Simulation summary

At the r²SCAN+rVV10//rev-vdW-DF2 level, the surface reaction CHNH_ads → CNH_ads + H_ads on IrAl(110), Al/Ir termination (remark: not checked against measurements) shows a reaction energy (each species adsorbed separately) of -0.20 eV. At the rev-vdW-DF2//r²SCAN+rVV10 level, an inhibitor layer of chlorotrimethylsilane (bound by SiMe3Cl + H* → SiC3H9* + HCl) on a-HfO₂ with an OH site density of 6.7 sites/nm² (1.19 nm² cell) (remark: r2SCAN+rVV10 missed its lab check on layers' densities and losses; one patch of a glass that a learned potential made) shows a saturation coverage (until sites run out or further molecules gain over 0.5 eV less than the first) of 2.5 molecules per nm². According to rev-vdW-DF2, SiCl2SiCl3 adsorbed on Co/Si-terminated CoSi2(110) has a shortest bond from adsorbate Si to surface Co of 2.23 Å, a shortest bond from adsorbate Cl to surface Co of 2.46 Å, a longest Cl-Si bond length within the adsorbate of 2.14 Å and a Si-Si bond length within the adsorbate of 2.38 Å. According to DFT (PBEsol), a cluster of 4 W atoms on the clean Ta termination of θ-TaN(0001) (lowest heaped or upright form) has a shortest W-W distance within the cluster of 2.36 Å, a shortest distance to a surface Ta atom of 2.69 Å, a net Bader charge on the cluster of -0.86 e, a net Hirshfeld spin moment on the cluster of 0.0 μB and an adhesion energy against the free cluster frozen in this shape (positive if bound) of 15.66 eV. At the HSE06 on r²SCAN geometries level, an O atom (bonded to 1 In, 1 Ga and 1 Zn; 2.85 Å from the defect) at an O vacancy holding two H (charge 0; as two H on metals; the missing O was bonded to 1 In and 3 Zn; nearest metals Zn at 1.9 Å, Zn at 2.1 Å, Zn at 2.3 Å, In at 2.6 Å and Zn at 3.1 Å) in amorphous indium gallium zinc oxide with an atomic ratio of In:Ga:Zn = 1:1:4 (remark: such values missed their lab check; a learned potential made the glass) shows a quadrupole coupling C_Q of ¹⁷O of 4.42 MHz. At the r2SCAN meta-GGA level, the phosphorus interstitial (Pᵢ) in wurtzite BeO (remark: the spin is unsure; a lower state may be missing) shows a unpaired electrons (charge +5) of 0.0, a unpaired electrons (charge +1) of 0.0, a unpaired electrons (charge 0) of 1 and a unpaired electrons (charge -1) of 0.0. At the rev-vdW-DF2 level, the band of the antisymmetric Si-H stretch of SiH2 bonded to Cl and Si (one mode per cell) at the reacting site after the step SiH2Cl2(g) → SiH2Cl* + Cl* (at two bonded surface atoms (bare Si and bare Si)) on otherwise H-terminated Si(110) (1.3 nm² cell) (remark: the product may have lower forms) shows a mean length of the stretching bonds of 1.492 Å. At the HSE06 hybrid DFT level, polar orthorhombic (Pca2_1) Hf₀.₅Zr₀.₅O₂, Al on 6.25% of cation sites, compensating O vacancies on 1.56% of O sites, uncompensated O vacancies on 3.12% of O sites (stress-free, one quasi-random Hf15Zr15Al2O61 cell) (remark: not checked against measurements; uncertain, as one strain is very soft) shows a Hill bulk modulus of 191 GPa and a Hill shear modulus of 89 GPa. At the r²SCAN+rVV10 on rescaled rev-vdW-DF2 geometries level, N in place of one Al atom 5.4 Å below the Al-terminated Al3Ti(110) surface (N relaxes off the site) (remark: the same calculation in rev-vdW-DF2 missed its lab check on pure metals) shows a substitution energy (N taken from gaseous NH3 minus 3/2 H2, Al returned to solid Al) of 1.59 eV. At the CCSD(T)//ωB97X-D3(BJ) level, the gas-phase EI fragmentation pathway InCl(NH₂)₂ + e⁻ → In(NH₂)₂ + Cl⁺ + 2e⁻ (remark: not checked against measurements) shows a thermochemical threshold energy at 0 K of 16.96 eV. According to r²SCAN+rVV10, tricarbonyl(2,3-dimethylbutadiene)ruthenium adsorbed on a full inhibitor layer of pyridine (bound by pyridine → C5H4N* + ½ H2; 4.7 per nm²) on clean copper (111) surface (1.48 nm² cell) has a shortest distance from the molecule's C to an inhibitor's H of 2.68 Å, a height of the precursor's Ru above the undisturbed layer's top heavy atom of 3.8 Å and a net Bader charge of the adsorbed molecule of -0.01 e. According to DFT (PBEsol), wurtzite AlN with Ca on 16.7% of the cation sites and Ti on 16.7% of the cation sites ((0001) film at 0% biaxial strain, one quasi-random Al32Ca8Ti8N48 cell) (remark: not checked against measurements) has a longitudinal sound speed along c at open circuit of 8.57 km/s. According to PBEsol on r²SCAN geometries, P on Sb's site at the intrinsic stacking fault on (111) in GaSb (space group F-43m) (charge 0) (remark: not checked against measurements) has a segregation energy (on the site nearest the fault plane, negative if bound) of 0.022 eV and a segregation energy (on the lowest site near the fault, negative if bound) of 0.002 eV. At the r2SCAN meta-GGA level, a free-standing (001) nanofilm (thickness 1.18 nm) of NbAs (space group I4₁md) (8 atomic layers, unlike faces with the top one Nb-terminated, with 8.3 F atoms/nm² adsorbed in an ordered layer on the top face, 300 K, current along the more conductive in-plane <100> axis) (remark: not checked against measurements) shows a ballistic conductance per width (Fermi level shifted by -0.2 eV) of 8.90 G₀/nm, a ballistic conductance per width (Fermi level shifted by -0.1 eV) of 8.51 G₀/nm, a ballistic conductance per width (Fermi level shifted by +0.1 eV) of 5.91 G₀/nm and a ballistic conductance per width (Fermi level shifted by +0.2 eV) of 3.79 G₀/nm. According to RPBE + transition-state theory with r²SCAN vibrations, HfSi2 (space group Cmcm) (0.2 at.% excess Hf) (remark: the same calculation in r2SCAN missed its lab check on diffusion in compounds; a lower path may exist) has a Arrhenius activation energy at 300 °C of the net-transport (not tracer) diffusivity of Si (along b) of 1.64 eV, a log10 of the net-transport (not tracer) diffusivity of Si in cm²/s at 100 °C (along b) of -25.0, a log10 of the net-transport (not tracer) diffusivity of Si in cm²/s at 300 °C (along b) of -17.3 and a log10 of the net-transport (not tracer) diffusivity of Si in cm²/s at 400 °C (along b) of -15.2. According to PBEsol ΔSCF on r²SCAN geometries, an indium–fluorine defect pair (In_Sn–F_O) in rutile SnO₂ (charge 0, atom: O with 2 Sn at 2.02 to 2.04 Å and 1 In at 2.14 Å, 2.1 Å from the defect) (remark: such values missed their lab check) has a core-level O 1s binding-energy shift (relative to the perfect crystal) of -0.41 eV. According to r²SCAN+rVV10, TiN(111), with a full layer of O in the places of the next N, after adsorbing 12.9 Cl per nm² (0.93 nm² cell) (remark: a rebuilt layer, which a real surface needn't reach) has a mean Bader charge before the modification (lifted surface Ti bonded to 1 Cl of the added atoms) of 2.09 e, a mean Bader charge after the modification (lifted surface Ti bonded to 1 Cl of the added atoms) of 2.25 e, a mean length of the intact back bonds to O before the modification (lifted surface Ti bonded to 1 Cl of the added atoms) of 1.957 Å and a mean length of the intact back bonds to O after the modification (lifted surface Ti bonded to 1 Cl of the added atoms) of 1.919 Å. According to r²SCAN ΔSCF on r²SCAN+rVV10 geometries, a surface Si atom (bonded to 4 Ni and Si, and to N of the adsorbate; level with the adsorbate-free surface's top heavy atom) beside intact adsorbed trisilylamine on bare NiSi(010), in the setting Pnma, whose b is the shortest axis (coverage 0.89 per nm²) (remark: its lab check passed, but had no case like this; the thin slab distorts; the surface is metastable, as it has a lower form; partly dissociated, with a bond stretched by over 18%; at best metastable, as a reacted form is lower) has a core-level Si 2p3/2 binding energy (from the Fermi level, calibrated to one measured line) of 100.17 eV, a core-level Si 2p3/2 binding-energy shift (relative to the substrate's own line) of 0.61 eV, an initial-state part of the Si 2p3/2 shift (relative to the substrate's own line) of 0.54 eV and a final-state (screening) part of the Si 2p3/2 shift (relative to the substrate's own line) of 0.07 eV. According to r²SCAN + SOC, cubic NbC (remark: not checked against measurements) has a ballistic conductance per area (across the (001) plane) of 0.921 ×10¹⁵ S/m², a ballistic conductance per area (across the (110) plane) of 1.06 ×10¹⁵ S/m², a ballistic conductance per area (across the (111) plane) of 1.11 ×10¹⁵ S/m² and a ballistic conductance per area (mean over all planes) of 1.05 ×10¹⁵ S/m². At the ωB97M(2)//PBE0-D3(BJ) level, the gas-phase reaction WCl4 + SiH4 → WHCl3 + SiH3Cl (remark: not checked against measurements; oxidative addition wasn't searched) shows an activation enthalpy at 298 K (one step, from separated reactants) of 76.3 kJ/mol. According to ωB97M-V//ωB97X-D3(BJ), the gas-phase dissociative ionization e⁻ + SiMe(OEt)3 → SiMe(OEt)2 + OEt⁺ (rearranged) + 2 e⁻ (remark: not checked against measurements) has a thermochemical threshold energy at 0 K of 11.54 eV. According to r²SCAN with HSE06 band edges, the chlorine interstitial (Clᵢ) in ferroelectric LiNbO₃ (space group R3c) (remark: a lower state may be missing; a further charge may be stable) has a lowest stable charge of -1 e. According to ωB97M-V/SMD//B3LYP-D4, the aqueous cleavage of the Si-H bond of SiH(SiH3)2-H (a cluster model of silicon) by HF (3 further explicit waters, etchant at 1 mol/L, associative path) (remark: this method missed its lab check; the change with temperature is unreliable) has a Gibbs energy barrier at 80 °C (largest rise from the reactants or any minimum reached first) of 94.8 kJ/mol and a log10 of the Eyring rate per bond in s⁻¹ (80 °C, 1 mol/L of etchant) of -1.2. At the RPBE ΔSCF on r²SCAN+rVV10 geometries level, a Ti atom (bonded to 3 O and 5 C) of gaseous (cyclopentadienyl)trimethoxotitanium (TiCp(OMe)3) (isolated molecule) (remark: less sure for a transition metal in a compound) shows a core-level Ti 2p3/2 binding-energy shift (relative to Ti bonded to 4 Cl in gaseous TiCl4) of -2.70 eV. According to r2SCAN meta-GGA, Hf₀.₅Zr₀.₅O₂ with the monoclinic P21/c structure, Sc acceptors on 12.5% of the cation sublattice, O-site vacancies (3.12%) providing charge compensation (clamped to the polar phase's (001) plane at -2% biaxial strain, in its own lowest orientation, one quasi-random Hf14Zr14Sc4O62 cell) (remark: not checked against measurements) has a mean static permittivity (at fixed strain) of 17.3, a static permittivity normal to the film (at fixed strain, with its long axis along the film's normal and its twofold axis in the film's plane) of 15.6, a mean optical permittivity of 4.63, a lowest principal static permittivity (at fixed strain) of 15.0, a middle principal static permittivity (at fixed strain) of 18.3 and a highest principal static permittivity (at fixed strain) of 18.5. At the ωB97M-V/SMD//B3LYP-D4 with no outer waters level, [Ru(C₂H₄NO₂)(H₂O)₄]²⁺(aq) (octahedral, doublet, ligand bound by 1 O on N and 1 carbonyl O, protonated at amide N; ligand, in any protonation state: acetohydroxamate) shows a HOMO energy of -9.401 eV, a LUMO energy (may be a diffuse state) of -1.149 eV, a continuum solvation energy of -872.2 kJ/mol and a dipole moment (about the center of mass) of 6.04 D. At the PBEsol ΔSCF on r²SCAN+rVV10 geometries level, a surface Mo atom (bonded to O and 10 Mo, and to S of the adsorbate; 1.1 Å below the adsorbate-free surface's top heavy atom) beside intact adsorbed HexSH on Mo(110)-(2×1)-O (θ = 1/2, 3-fold hollow sites) (coverage 0.89 per nm²) (remark: its lab check passed, but had no case like this; at best metastable, as a reacted form is lower) shows a core-level Mo 3d5/2 binding energy (from the Fermi level, calibrated to one measured line) of 228.07 eV and a core-level Mo 3d5/2 binding-energy shift (relative to the substrate's own line) of 0.17 eV. According to HSE06 + Boltzmann transport with a constant mean free path, gamma-TiCu (space group P4/nmm) (r2SCAN structure) (remark: not checked against measurements) has a transverse orbital magnetoresistance Δρ/ρ (averaged over three axes, with field times mean free path at 100 T nm) of 0.46 %, a transverse orbital magnetoresistance Δρ/ρ (averaged over three axes, with field times mean free path at 1000 T nm) of 18 %, a longitudinal orbital magnetoresistance Δρ/ρ (averaged over three axes, with field times mean free path at 100 T nm) of 0.16 % and a longitudinal orbital magnetoresistance Δρ/ρ (averaged over three axes, with field times mean free path at 1000 T nm) of 4.7 %. At the r²SCAN on HSE06 geometries level, a phosphorus–phosphorus defect pair (P_Si–P_Si) in beta-Si₃N₄ (charge +1, spin 1/2, about C1 symmetry, nucleus: P with 4 N at 1.68 to 2.08 Å, part of the defect and with the most spin) (remark: this charge is never the stable one) shows a net spin on the atom (in its Voronoi cell) of 0.442 electrons. At the LAK on r²SCAN geometries level, an O vacancy (charge +1; the missing O was bonded to 1 In, 1 Ga and 1 Zn; nearest metals In at 2.1 Å, Ga at 2.2 Å, Zn at 2.4 Å, Zn at 3.2 Å and Ga at 3.2 Å) in amorphous indium gallium zinc oxide with an atomic ratio of In:Ga:Zn = 1:3:6 (remark: not checked against measurements; a learned potential made the glass; it may ionize in a larger cell; this form is never the stable one in HSE06) shows a standard deviation of the whole ESR pattern from In, Ga and H hyperfine splittings of 478.8 mT, a standard deviation of the whole ESR pattern from In, Ga and H hyperfine splittings (without the nucleus that adds most) of 26.9 mT and a participation ratio of the spin (as a share of a cell of about 150 atoms) of 0.042. According to r²SCAN molecular dynamics, the recoil ejection of P from the surface of (110) face of GaP with no adsorbed species (kick along the outward normal to the P atom, which has 3 P-Ga bonds to the surface and lies 0.01 Å below the highest atom, 1.25 nm² cell at 0 K, one trajectory after a recoil of 8.15 eV) has a magnetic moment within the P's atomic spheres (at 88.89 fs) of 1.17 μB. According to rev-vdW-DF2//r²SCAN+rVV10, the reaction Ir* + 2 Hacac(g) → Ir(acac)2(g) + H2(g) at the added Ir atom (originally bonded to 3 Ir) on adatom on Ir(111) (1.59 nm² cell) (remark: not checked against measurements; its electronic state is in doubt) has an overall reaction energy per atom removed of 0.76 eV.